formula & symmetry & system & method & remark & isotropic ¹⁷O hyperfine constant A_iso [MHz] & A_dip(¹⁷O) (A∥ = A_iso + 2A_dip) [MHz] \\
\hline
rutile TiO2 & P42/mnm & Pd on Ti's site, charge -1, spin 1/2, about D2h symmetry, nucleus: O with 2 Ti at 1.88 to 1.97 Å and 1 Pd at 2.02 Å, 2.02 Å from the atom with the most spin, mean of 4 alike & r2SCAN on HSE06 geometries & in a test radical the isotropic part was over 25% off the all-electron value & -15.6 & -1.66 \\